Simulation summary

Within rev-vdW-DF2, the transition state for F diffusion into Al/Rh-terminated RhAl(110) (the most weakly bound atom of an adsorbed layer of 10.6 F atoms/nm² (8 per cell), with the others left on the surface, between its most stable site on the surface and that 2.15 to 4.3 Å deep) (remark: the layer reconstructs the surface, and other reconstructions may be lower) is found to have a Δr_max of the host atoms (due to all F in the cell) of 1.92 Å and a total host strain energy E_strain from all F atoms in the cell of 8.24 eV. Within rev-vdW-DF2, a subsurface N interstitial at the Ir(211) stepped surface (the most weakly bound atom of an adsorbed layer of 5.5 N atoms/nm² (4 per cell), with the others left on the surface, most stable site up to 2.15 Å deep) is found to have a Δr_max of the host atoms (due to all N in the cell) of 0.86 Å and a total host strain energy E_strain from all N atoms in the cell of 2.83 eV. Within rev-vdW-DF2, the TS for inward diffusion of N into the stepped Ru(10-15) surface (the most weakly bound atom of an adsorbed layer of 4.9 N atoms/nm² (5 per cell), with the others left on the surface, between its most stable site on the surface and that up to 2.15 Å deep) is found to have a Δr_max of the host atoms (due to all N in the cell) of 0.88 Å and a total host strain energy E_strain from all N atoms in the cell of 2.38 eV. subsurface N_i in Mo(100) (the most weakly bound atom of an adsorbed layer of 10.1 N atoms/nm² (8 per cell), with the others left on the surface, most stable site up to 2.15 Å deep) was studied in rev-vdW-DF2, where its Δr_max of the host atoms (due to all N in the cell) equals 1.27 Å and its total host strain energy E_strain from all N atoms in the cell equals 4.37 eV. Within rev-vdW-DF2, atomic P on the Pd(100) surface (1.6 P atoms/nm², most stable site) is found to have a maximum displacement of the host atoms of 0.24 Å and a lattice distortion energy of the host of 0.44 eV. Within rev-vdW-DF2, atomic oxygen incorporated interstitially just below the Si-terminated (021) facet of ZrSi2 (axes c < a < b, 1.6 O atoms/nm², most stable site up to 2.58 Å deep) is found to have a maximum displacement of the host atoms of 0.39 Å and a lattice distortion energy of the host of 1.02 eV. Within rev-vdW-DF2, subsurface O_i in W(100) (1.2 O atoms/nm², most stable site 2.15 to 4.3 Å deep) is found to have a maximum displacement of the host atoms of 0.42 Å and a lattice distortion energy of the host of 1.77 eV. atomic N on the Al-terminated γ-TiAl(110) surface (indices of the four-atom cell, the most weakly bound atom of an adsorbed layer of 4.4 N atoms/nm² (3 per cell), with the others left on the surface, most stable site) was studied in rev-vdW-DF2, where its Δr_max of the host atoms (due to all N in the cell) equals 0.52 Å and its total host strain energy E_strain from all N atoms in the cell equals 1.05 eV. atomic carbon incorporated interstitially just below the Al-terminated (100) facet of NiAl (1.5 C atoms/nm², most stable site 2.15 to 4.3 Å deep) was studied in rev-vdW-DF2, where its maximum displacement of the host atoms equals 0.45 Å and its lattice distortion energy of the host equals 1.06 eV. the transition state for diffusion of P into the Si-terminated C54-TiSi2(111) surface (axes a < b < c, 1.5 P atoms/nm², between its most stable site on the surface and that up to 2.15 Å deep) was studied in rev-vdW-DF2 (remark: the clean surface is partly reconstructed; the saddle leads to a state with a displaced host atom), where its maximum displacement of the host atoms equals 1.91 Å and its lattice distortion energy of the host equals 3.86 eV. Within rev-vdW-DF2, B adsorbed on Co/Si-terminated CoSi2(110) (1.2 B atoms/nm², most stable site) is found to have a maximum displacement of the host atoms of 0.36 Å and a lattice distortion energy of the host of 0.42 eV. the saddle point for H migration into the Si-terminated (10-12) surface of TaSi2 (the most weakly bound atom of an adsorbed layer of 9.8 H atoms/nm² (10 per cell), with the others left on the surface, between its most stable site on the surface and that up to 2.15 Å deep) was studied in rev-vdW-DF2, where its Δr_max of the host atoms (due to all H in the cell) equals 0.53 Å and its total host strain energy E_strain from all H atoms in the cell equals 1.39 eV.